Calculated properties

An O atom (bonded to 1 In, 1 Ga and 1 Zn; 2.81 Å from the defect) at an O vacancy (charge 0; the missing O was bonded to 1 In and 2 Ga; nearest metals Ga at 1.6 Å, In at 1.7 Å, Ga at 2.5 Å, Zn at 3.0 Å and Ga at 3.5 Å) in low-density a-InGaZnO4 model with ρ = 5.53 g·cm⁻³ was studied in HSE06 on r²SCAN geometries (remark: such values missed their lab check; a learned potential made the glass), where its quadrupole coupling C_Q of ¹⁷O equals -4.49 MHz.
Within rev-vdW-DF2, OBO adsorbed on Rh(211) (remark: this method missed its lab check) is found to have a formation energy (against H2O(g), BH3(g) and H2(g)) of -3.11 eV.
Within r²SCAN+rVV10 on rev-vdW-DF2 geometries, an ordered monolayer of the thiol C10H5F17S (R-SH → RS* + H*, R = 1H,1H,2H,2H-perfluorodecyl, H* on a surface anion) on clean anatase TiO2(101) surface (remark: this kind of calculation missed its lab check; at one density or more, protons moved, so the layer isn't quite the equation's product) is found to have a packing density with the lowest energy per molecule (out of 2.07, 2.58 and 3.45) of 2.58 molecules/nm².
Within transition-state theory on rev-vdW-DF2//r²SCAN+rVV10, HfCl4 adsorbed on a full inhibitor layer of 3-hexyne (bound by hexyne → C6H9* + ½ H2; 3.3 per nm²), less one molecule per cell, on clean Mo(110) surface (1.54 nm² of surface per supercell) (remark: not checked against measurements; it binds more strongly between the inhibitors; with estimated vibrations) is found to have a log10 of the rate constant of molecular desorption in s⁻¹ (150 °C) of 12.5.
Within ωB97M-V//ωB97X-D3(BJ), the gas-phase dissociative electron attachment e⁻ + RhO(OH) → RhO⁻ + OH (remark: not checked against measurements) is found to have a thermochemical threshold energy at 0 K of 1.83 eV.
Within r²SCAN+rVV10, a C atom (in C2H4; bonded to 2 H and C, and to C of the surface) of reacted C2H4 (turned into C3H7 (with CH3 from the slab, on Si)) on amorphous SiO2 with 4.1 Si-CH3 groups/nm² (θ = 0.69 nm⁻²) (remark: one small patch, and a learned potential made the glass; other products may be lower) is found to have a bond length C-H of 1.09 Å, a bond length C-C of 1.54 Å, a bond length C-C (to the surface) of 1.52 Å and a height above the adsorbate-free surface's top heavy atom of -0.4 Å.
Within HSE06 hybrid DFT, the B_Si-H_i associate in β-N4Si3 (μ_tot(q = -1) = 1 μB, μ_tot(q = -2) = 0 μB, q = -2 in a metastable atomic configuration) (remark: one charge is never the lowest (negative U); it has rearranged away from the named sites; the pair isn't bound at some charges; one vibration describes it poorly; such values missed their lab check) is found to have a Huang Rhys factor (charge -1, from the geometry of charge -2) of 37, an effective phonon energy (charge -1, along the -1/-2 configuration coordinate) of 53 meV, a Huang Rhys factor (charge -2, from the geometry of charge -1) of 16, an effective phonon energy (charge -2, along the -1/-2 configuration coordinate) of 106 meV, an emission width at 0 K (electron capture at charge -1) of 0.46 eV and an emission width at 0 K (hole capture at charge -2) of 0.61 eV.
Within ωB97M-V//r²SCAN+rVV10, the reaction O-H* + MoO2Br2 → O-MoOBr2(OH)* on amorphous Al2O3 film surface with an areal OH density of 7.2/nm² (1.11 nm² of surface per supercell) (remark: not checked against measurements; one patch of a glass that a learned potential made; the slab has a lower form) is found to have a reaction energy (from the separated reactants to the adsorbed products) of -0.99 eV.